Calculated properties

Compound	Symmetry	Case	Functional	Remark	Result
4H-carborundum	P6_3mc	B_C–P_Si center, 4H polytype, charge +1, spin 1/2, on the quasi-cubic site of C and the quasi-cubic site of Si, about C1 symmetry, nucleus: Si with 4 C at 1.88 to 1.91 Å, 4.78 Å from the atom with the most spin, mean of 2 alike	PBEsol on HSE06 geometries	-	net spin on the atom (in its Voronoi cell) 0.012 electrons
diamond cubic Si	Fd-3m	S on Si's site next to S on Si's site, charge +1, spin 1/2, about D3d symmetry, nucleus: Si with 4 Si at 2.35 to 2.37 Å, 3.8 Å from the atom with the most spin, mean of 12 alike	DFT-HSE06	probably depends on the cell's size; sensitive to the k-mesh	net spin on the atom (in its Voronoi cell) 0.008 electrons; net s spin on the atom (in its PAW sphere) 0.001 electrons; net p spin on the atom (in its PAW sphere) 0.001 electrons
baddeleyite (zirconium(IV) oxide)	-	Mg_Zr–Ta_Zr center, charge 0, spin 1/2, about C1 symmetry, nucleus: Ta with 7 O at 1.87 to 2.29 Å, part of the defect, 4.26 Å from the atom with the most spin	PBEsol on HSE06 geometries	this charge is never the stable one	net spin on the atom (in its Voronoi cell) -0.001 electrons
zinc-blende gallium monoarsenide	F-43m	Co_i defect, charge +1, spin 1, about Td symmetry, nucleus: Co with 4 Ga at 2.57 Å and 6 As at 2.83 Å, part of the defect and with the most spin	DFT-HSE06	-	net spin on the atom (in its Voronoi cell) 1.897 electrons; net s spin on the atom (in its PAW sphere) 0.010 electrons; net p spin on the atom (in its PAW sphere) 0.008 electrons; net d spin on the atom (in its PAW sphere) 1.873 electrons
monoclinic hafnium(IV) oxide	P2_1/c	La_Hf–Si_Hf center, charge 0, spin 1/2, about C1 symmetry, nucleus: Hf with 7 O at 2.01 to 2.27 Å, 2.14 Å from the atom with the most spin	DD-PBE0 on HSE06 geometries	a lower, rearranged state exists	net spin on the atom (in its Voronoi cell) -0.014 electrons
zinc-blende GaP	F-43m	Mg on Ga's site next to a vacancy of P, charge -3, spin 1/2, about Cs symmetry, nucleus: Ga with 4 P at 2.35 to 2.38 Å, 4.17 Å from the atom with the most spin, mean of 2 alike	r2SCAN on HSE06 geometries	-	net spin on the atom (in its Voronoi cell) 0.026 electrons
zinc-blende Si0.5Ge0.5	F-43m	Co_Si defect, an ordered alloy, charge -2, spin 3/2, about Td symmetry, nucleus: Si with 4 Ge at 2.39 to 2.41 Å, 3.92 Å from the atom with the most spin, mean of 12 alike	DD-PBE0 on HSE06 geometries	-	net spin on the atom (in its Voronoi cell) 0.023 electrons
sinoite (disilicon dinitride oxide)	-	F_O–F_O center, charge -1, spin 1/2, about Cs symmetry, nucleus: Si with 1 O at 1.64 Å and 3 N at 1.72 to 1.73 Å, 3.03 Å from the atom with the most spin, mean of 2 alike	r2SCAN on HSE06 geometries	this charge is never the stable one	net spin on the atom (in its Voronoi cell) 0.010 electrons
α-quartz SiO2	P3221	N on O's site next to interstitial Li, charge -1, spin 1/2, about C1 symmetry, nucleus: Si with 4 O at 1.60 to 1.62 Å, 3.14 Å from the atom with the most spin	r2SCAN on HSE06 geometries	this charge is never the stable one	net spin on the atom (in its Voronoi cell) 0.007 electrons
ordered Hf0.5Zr0.5O2	Pc	Si_Hf–Si_Hf center, polar orthorhombic phase, Hf and Zr in alternate (001) planes, charge -1, spin 1/2, about C1 symmetry, nucleus: Hf with 7 O at 2.04 to 2.33 Å, 3.53 Å from the atom with the most spin	DFT-HSE06	this charge is never the stable one	net spin on the atom (in its Voronoi cell) 0.007 electrons; net d spin on the atom (in its PAW sphere) 0.007 electrons
diamond-cubic germanium	-	Sb_Ge–V_Ge center, at the measured lattice, charge 0, spin 1/2, about Cs symmetry, nucleus: Ge with 3 Ge at 2.45 Å and 1 Sb at 2.66 Å, 6.06 Å from the atom with the most spin	DD-PBE0 on HSE06 geometries	-	net spin on the atom (in its Voronoi cell) 0.026 electrons
rutile SnO2	P42/mnm	Ca on Sn's site, charge -1, spin 1/2, about Cs symmetry, nucleus: Sn with 6 O at 2.05 to 2.07 Å, 4.72 Å from the atom with the most spin, mean of 2 alike	DD-PBE0 on HSE06 geometries	-	net spin on the atom (in its Voronoi cell) 0.000 electrons